{"compound": "dangling bond on a silicon atom with two Si and one O nearest neighbors, in the vicinity of the HfSiO₄/Si(001) interface", "system": "0.6 Å into the Si from interface 2, the lower (001) face of Si against HfSiO4, total charge +1, reaction: Si-H + H on an anion → bare Si + H2", "method": "r2SCAN + harmonic transition-state theory", "remark": "one path at one site in one model; the reactants have a lower arrangement; only H's modes are counted; no tunnelling; the same calculation in HSE06 missed its lab check", "kinetic isotope effect on the forward rate, hydrogen over deuterium (at 125 °C)": 2.7, "kinetic isotope effect on the forward rate, hydrogen over deuterium (at 400 °C)": 1.7}
{"compound": "a regular Si-O bond near the interface of amorphous SiO2 on amorphous InGaZnO4", "system": "0.4 Å into the amorphous InGaZnO4 from interface 1, total charge 0, reaction: Si-O + H2S → Si-SH + H-O", "method": "r2SCAN + harmonic transition-state theory", "remark": "one path at one site in one model; only H's modes are counted; no tunnelling; not checked against measurements", "kinetic isotope effect on the forward rate, hydrogen over deuterium (at 125 °C)": 2.5, "kinetic isotope effect on the forward rate, hydrogen over deuterium (at 400 °C)": 1.9, "kinetic isotope effect on the reverse rate, hydrogen over deuterium (at 125 °C)": 4.2, "kinetic isotope effect on the reverse rate, hydrogen over deuterium (at 400 °C)": 2.6}
{"compound": "Si dangling bond bonded to three C atoms near the interface between nitrided SiO₂ and the polar faces of 4H-SiC", "system": "0.7 Å into the 4H-SiC from interface 1, the Si face, (0001), of 4H-SiC against nitrided SiO2, total charge +1, reaction: Si-H + H on an anion → bare Si + H2", "method": "r2SCAN + harmonic transition-state theory", "remark": "one path at one site in one model; only H's modes are counted; no tunnelling; the same calculation in HSE06 missed its lab check", "kinetic isotope effect on the forward rate, hydrogen over deuterium (at 125 °C)": 3.6, "kinetic isotope effect on the forward rate, hydrogen over deuterium (at 400 °C)": 2.2}